DFT results

Crystal  Space group  System  Method  Remark  Result
MoZrTa2Si2  #42  -  vdW-DF-cx  -  average DOS within approximately ±0.2 eV of the Fermi level 0.636 states/eV per atom
PdB  #129  -  rSCAN  doubtful: the k-mesh, or the interpolation on it, may be too coarse  average DOS within approximately ±0.2 eV of the Fermi level 0.238 states/eV per atom; mean magnitude of the group velocity on the Fermi surface 4.906 10⁵ m/s
MgCo2Al3  #123  cell parameters taken from MgRu2Al3  LDA  -  average DOS within approximately ±0.2 eV of the Fermi level 0.605 states/eV per atom; spin polarization near the Fermi level -23.74 %; maximum spin magnetic moment on a single atom 0.337 Bohr magnetons
Ti4PAsBiSb  #10  +1.5% (001) biaxial strain  HISS+SOC  -  average DOS within approximately ±0.2 eV of the Fermi level 0.368 states/eV per atom; E_strain 4.900 meV/atom; half-trace of the in-plane stress tensor (compression negative) 2.796 GPa
BaCdGe  P63/mmc  on the lattice of BaAuGe  LDA  -  average DOS within approximately ±0.2 eV of the Fermi level 0.355 states/eV per atom
orthorhombic nickel germanide  -  -1% uniaxial strain parallel to [001]  r2SCAN  -  average DOS within approximately ±0.2 eV of the Fermi level 0.290 states/eV per atom; E_strain 0.471 meV/atom; longitudinal stress in uniaxial tension (+) or compression (−) -1.245 GPa
Al5Sn  Cmmm  -  r2SCAN  -  average DOS within approximately ±0.2 eV of the Fermi level 0.382 states/eV per atom
NbSe2  R-3m  -  LDA  -  average DOS within approximately ±0.2 eV of the Fermi level 0.565 states/eV per atom; mean magnitude of the group velocity on the Fermi surface 4.905 10⁵ m/s
Heusler Rh2CuSn  -  -  HSE06  -  average DOS within approximately ±0.2 eV of the Fermi level 0.295 states/eV per atom; mean magnitude of the group velocity on the Fermi surface 7.052 10⁵ m/s
Ca3AlO  #221  -  SOGGA  -  average DOS within approximately ±0.2 eV of the Fermi level 0.701 states/eV per atom
ScZr3  #123  cell parameters taken from YZr3  WC  -  average DOS within approximately ±0.2 eV of the Fermi level 1.595 states/eV per atom; mean magnitude of the group velocity on the Fermi surface 2.116 10⁵ m/s
PtAu  #129  -  r2SCAN+SOC  -  average DOS within approximately ±0.2 eV of the Fermi level 0.675 states/eV per atom; mean magnitude of the group velocity on the Fermi surface 4.791 10⁵ m/s